First-principles data

Ca9In4 [I4/m] by PET-OMat-S (machine-learned potential) → arithmetic mean of the Voigt and Reuss shear moduli 9.74 GPa, E_Hill 25.96 GPa, C11 35.70 GPa, C12 21.44 GPa, C13 17.66 GPa, C33 49.32 GPa
Sb6Se2Te7 [Cm], neutral tellurium-on-selenium antisite (6-fold site), 45 atoms/cell by M05-2X → calculated widest gap in the density of states around EF 2.532 eV, calculated energy gap between occupied and unoccupied states 2.532 eV
Cd3Hg2Se2Te3 [Cm], (010) surface, 4.5 Å film by PET-MAD-S 1.6 (machine-learned potential) → specific surface energy 0.21 J/m2
SnZnGe2O6(001) [C2/c], 10.6 Å thick by HISS → ionization energy 6.85 eV
Sc2RuCo(110) [P4/mmm], 8.8 Å thick by HISS → work function φ 3.92 eV
Ga3Al5As8 [Pm], substitutional silicon on the aluminum site (site 2 of 5), 1 out of 10 by hybrid DFT (HSE06) (remark: doubtful: it includes the strain energy of another functional's geometry) → substitution energy 2.29 eV
Pd7Au [Fm-3m], substitutional zinc on the palladium site (next to 2 Au and 10 Pd), 1 out of 28 by hybrid DFT (HSE06) → electronic DOS in a window of about ±0.4 eV centered on the Fermi energy 0.967 states/eV per atom
cesium calcium iodide (CsCaI3) [R-3c], substitutional chlorine on the iodine site, 1 out of 18 by GW (G₀W₀@PBEsol) (remark: doubtful: the cells may differ in a second way, such as a distortion that only some of them made, so their differences needn't come from the stated change) → calculated widest gap in the density of states around EF 5.829 eV, calculated energy gap between occupied and unoccupied states 5.829 eV
Pb8Se3Te5 [Pmm2], neutral Te vacancy (site 2 of 3), 32-atom cell, from the pure elements by hybrid DFT (HSE06) → E_form 2.18 eV
Sn3Ge3Se2Te4 [P1] by r²SCAN+rVV10 → lattice constant a 4.229 Å, lattice parameter b 7.348 Å, c lattice constant 11.66 Å
AuAgIn [I4mm] by hybrid DFT (HSE06) → electronic DOS in a window of about ±0.2 eV centered on the Fermi energy 0.260 states/eV per atom, mean carrier speed at the Fermi energy 13.33 10⁵ m/s
MgSnZn2O4(010) [Cm], 8.4 Å thick by DFT (PBEsol) → E_vac − E_CBM 3.06 eV
SrMg8Zn4 [C2/m], neutral Zn vacancy, 26-atom cell, from the pure elements by r²SCAN+SOC (remark: doubtful: it includes the strain energy of another functional's geometry) → E_form 1.13 eV
Ir3Rh5Co8 [P3m1] by DFT (r2SCAN) → electronic DOS in a window of about ±0.4 eV centered on the Fermi energy 0.964 states/eV per atom, spin polarisation of the electronic states near the Fermi level -29.14 %, largest atomic spin magnetic moment 2.134 μB
HfTa2Co4Ge2Si2 [Immm] by DFT (r2SCAN) → mean Hf–neighbor distance (6 nearest neighbors) 2.681 Å
HfTa3C2 [P63/mmc], neutral vacancy on the carbon sublattice, 48 atoms/cell by DFT (PBEsol) → electronic DOS in a window of about ±0.4 eV centered on the Fermi energy 0.617 states/eV per atom
Sc5Zn4Al [P4/mmm], (101) surface, 13.0 Å film by vdW-DF3-opt2 → electronic DOS in a window of about ±0.2 eV centered on the Fermi energy 1.016 states/eV per atom
Y2Sc5N7 [Immm], Pb substituting for Y, 1 in 4 by hybrid DFT (HSE06) (remark: doubtful: a missing or small moment may come from starting with too little spin, or none) → calculated energy gap between occupied and unoccupied states 0.000 eV
germanium diselenide (GeSe2) [I-42d], substitutional silver on the germanium site, 1 out of 10 by hybrid DFT (HSE06) (remark: doubtful: it includes the strain energy of another functional's geometry) → substitution energy 3.52 eV
Sn3Ge4Si5 [Cm], neutral vacancy on the germanium sublattice (site 3 of 4), 24 atoms/cell by r²SCAN+SOC → electronic DOS in a window of about ±0.4 eV centered on the Fermi energy 0.183 states/eV per atom
Ga5AlP3As3 [P3m1], neutral hydrogen at an interstitial site, vs. pure elements, 36 atoms/cell by MACE-MPA-0 (machine-learned potential) → E_form 1.22 eV
ScAg2ZnF7 [Imm2], Cu substituting for Zn, 1 in 4 by DFT (r2SCAN) → lattice constant a 7.411 Å, lattice parameter b 10.62 Å, c lattice constant 7.791 Å, mean dopant–neighbour distance over the 6 closest atoms 2.019 Å, relative change in volume per atom -0.309 %
Ag6GaSn [P4/mmm], substitutional palladium on the silver site (next to 8 Ag and 4 Ga), 1 out of 24 by DFT (r2SCAN) → lattice constant a 4.154 Å, c lattice constant 8.245 Å, mean dopant–neighbour distance over the 12 closest atoms 2.841 Å, relative change in volume per atom -0.579 %
Ge7Si7C2 [P1], O substituting for C (next to 4 Si), 1 in 4 by B3LYP (remark: doubtful) → calculated widest gap in the density of states around EF 0.361 eV, calculated energy gap between occupied and unoccupied states 0.361 eV